{"formula": "Rb₂MgSiSe₄", "sg": "I4̄2m", "xc": "HSE", "formation energy from the elements [eV/atom]": -1.14}